First-principles data

## Al3RhS6 (space group R3)
rev-vdW-DF2 results
heat of formation: -1.0 eV atom⁻¹

## SnFeAg2Se4 (space group Pmn2_1, No. 31)
r2SCAN+rVV10 results
heat of formation: -0.3 eV atom⁻¹
experiment: SnFeAg2Se4 (phase not stated): formation enthalpy = -252.4 kJ/mol (298 K, EMF of galvanic cells)